DFT-LDA predicts that monoclinic Ni$_{2}$AgAuSe$_{8}$ (C2/m) (remark: doubtful: it includes the strain energy of another functional's geometry) has a formation energy of -0.14 eV per atom.
GGA-PBEsol gives CaSnBi2O8 (Cmm2) an energy relative to the Cmmm order of 6.505 meV/atom.
HSE predicts that triclinic CuSiF$_{6}$ (copper fluorosilicate) (P-1) (cell parameters taken from CuGeF$_{6}$) has a net magnetic moment of 0.12 μB per atom.
GGA-PBEsol gives monoclinic Ca$_{2}$ZnNSb (P2$_{1}$/m) (ε$_{biax}$ = +0.5% in the (100) plane) a theoretical band gap of 0.16 eV.
TASK predicts that orthorhombic CsYHgSe$_{3}$ (Cmcm) (+1.5% [010] uniaxial strain) has a mean electron effective mass of 0.39 electron masses.
SCAN gives tetragonal ordered In$_{0.25}$Ga$_{0.5}$Al$_{0.25}$Sb (I-4) a volume of 29.9 Å³ per atom.
r²SCAN+D3(BJ) gives triclinic W$_{2}$MoSe$_{3}$STe$_{2}$ (P1) (P1 atomic arrangement with 46% mixed pairs) a formation energy of -0.53 eV per atom.
vdW-DF3-opt2 predicts that monoclinic C$_{3}$H$_{5}$AuIN (P2$_{1}$/m) has a theoretical band gap of 3.24 eV.
HSE predicts that orthorhombic In$_{4}$GeO$_{4}$ (Cmc2$_{1}$) has a formation energy of -1.10 eV per atom.
r²SCAN predicts that CaInF6 (Fm-3m) (-1.5% biaxial strain in the (001) plane) (remark: doubtful: the average over energy may be far from the value at the Fermi level itself, and can even change the other way) has a density of states within about 0.2 eV of the Fermi level of 1.766 states/eV per atom.
r²SCAN+D4 gives triclinic C$_{2}$H$_{6}$N$_{10}$O$_{2}$ (P-1) (ε$_{biax}$ = +2% in the (001) plane) (remark: doubtful) a mean electron effective mass of 4.12 electron masses.
SCAN predicts that orthorhombic TaV$_{2}$Si$_{6}$ (C222) has a theoretical band gap of 0.00 eV.